r2SCAN+rVV10 predicts that an O vacancy at the 180° domain wall on (100) in polar orthorhombic (Pca2₁) HfO₂ (tetragonal mode in phase across the wall, in-register polar layers, +1 charge state, defect position (0.25, 0.75, 0.25) in nonpolar parent cell units, O site of coordination number 3, one defect every 51 Å² of wall) (remark: not checked against measurements; the wall slides freely from some places; the fixed cell favours places midway through a step; uncorrected for its images' field, which can attract the wall) has a defect binding energy at the domain wall, where positive values favor binding of 0.254 eV.
r2SCAN on r2SCAN+rVV10 geometries gives W_Hf at the 180° domain wall on (100) in polar orthorhombic HfO₂ (space group Pca2_1) (DW type: tetragonal pattern conserved with no polar-layer offset, charge: +2, defect position in nonpolar parent cell: (0, 0, 0), DW area per defect: 51 Å²) (remark: not checked against measurements; the fixed cell favours places midway through a step; uncorrected for its images' field, which can attract the wall) a defect binding energy at the domain wall, where positive values favor binding of 0.110 eV.
HSE06 on r2SCAN+rVV10 geometries predicts that Si_Hf at the 180° domain wall on (010) in polar orthorhombic Hf₀.₅Zr₀.₅O₂ (space group Pca2_1) (with the tetragonal pattern reversed and the polar layers in register, which is locally Pbca, cations ordered in planes that alternate along c, at +1% biaxial strain across the polar axis, charge 0, defect at (0, 0, 0) of the non-polar parent's cell, one defect per 53 Å² of wall) (remark: not checked against measurements) has a defect binding energy at the domain wall, where positive values favor binding of -0.033 eV and a defect energy offset between the two domains, magnitude of 0.000 eV.
PBEsol on r2SCAN+rVV10 geometries gives the Ti-site Hf dopant at a head-to-tail 90° domain wall on the (101) plane of tetragonal PbTiO₃ (charge: 0, defect position (nonpolar parent cell): (0.5, 0.5, 0.5), domain-wall area per defect: 89 Å²) (remark: not checked against measurements) a defect binding energy at the domain wall, where positive values favor binding of 0.119 eV and a defect energy offset between the two domains, magnitude of 0.001 eV.